First-principles data

Na3BN2 [P2_1/c, No. 14], biaxially strained by +0.8% in the (100) plane by rev-vdW-DF2 => me* 0.45 m0
B6N5P [P-6m2, No. 187] by r²SCAN+D3(BJ) => me* 0.09 m0
Li2PbTiO4 [I-4m2, No. 119], at 2 GPa by GGA-PBEsol (remark: doubtful: the gap is so narrow that the bands may be inverted) => me* 0.78 m0
ordered CoCl1.5I1.5 [Amm2, No. 38] by GGA-PBE (remark: doubtful) => me* 1.51 m0
GeSiO4 [I-4], -2% uniaxial strain along [100] by GGA-PBE => me* 0.56 m0
Mg2ScGa3O8 [Cm, No. 8], ε_biax = +1.5% in the (001) plane, all other strains zero by LDA => me* 0.28 m0
ordered SnS1.5Se0.5 [Pm, No. 6], biaxially strained by +2% in the (100) plane by PBE+D3(BJ) (remark: doubtful) => me* 0.35 m0
SiSe2 [I-42d, No. 122], at the lattice parameters of SiS2 by GLLB-SC => me* 0.41 m0
SnGeHf2O8 [Cmm2] by r²SCAN => me* 0.42 m0
NaCuCl2 [P3m1, No. 156] by GGA-PBE => me* 0.34 m0
WMoS2Se2 [Pm, No. 6], biaxially strained by -1.5% in the (001) plane by revPBE (remark: doubtful) => me* 0.52 m0
ordered Cd0.125Zn0.875O [Amm2, No. 38] by r²SCAN => me* 0.16 m0
GaAl7As4Sb4 [Cm, No. 8], biaxially strained by +1.5% in the (100) plane by MS2 => me* 0.15 m0
ordered Cd0.75Zn0.25F2, 2D sheet by RPBE => me* 0.57 m0
Pb3ZrSn2O9 [Pmm2, No. 25] by GGA-PBEsol => me* 0.39 m0
AlInGa2Zn2O8 [Pm, No. 6], uniaxially strained by -1.5% along [100] by LDA => me* 0.22 m0
AgBiF4 [R-3m, No. 166], at the lattice parameters of NaBiF4 by PBE+D3 => me* 0.80 m0
zinc-blende AlAs [F-43m], +1.6% biaxial strain in the (110) plane, other dimensions held by GGA-PBE (remark: doubtful) => me* 0.09 m0; vs experimental value: unstrained AlAs (F-43m): electron mass 0.71 m_e (density-of-states, X minimum)
21R-SiC by r²SCAN => me* 0.49 m0; vs experimental value: SiC (phase not stated): electron mass 0.6 m_e (mean value)
AlIn3SbP3 [R3m, No. 160] by PBE+D3 => me* 0.06 m0
TiO2 [P3221] by GGA-PBE => me* 1.19 m0; vs experimental value: TiO2 (anatase, I41/amd): electron mass 1 m_e (smallest effective mass, slightly oxygen-deficient)
TiMnO4 [Pmn2_1, No. 31] by r²SCAN (remark: not the ground state) => me* 2.54 m0
Cu3In2AlO6 [C2/m] by r²SCAN => me* 0.53 m0
SnSi2O6 [C222, No. 21], at 12 GPa by LDA => me* 0.47 m0